First-principles data

| formula | space group | system | functional | remark | in-plane (⊥ c) lattice thermal conductivity at 300 K [W/mK] | κ_ph(300 K) along c [W/mK] |
|---|---|---|---|---|---|---|
| 4H-SiC | P63mc | In on C's site, 4H polytype, hexagonal (h) C site, charge +2, 3 unpaired electrons, no free-carrier scattering, 1e20 defects/cm³ | PBEsol (partly with r²SCAN force constants) + T-matrix and Boltzmann transport | the same calculation in r2SCAN missed its lab check on dopants that give free carriers; the defect's scattering is probably a little low; leaves out scattering by the defect's spin or reorientation; from a small supercell, whose images affect the defect strongly | 141 | 128 |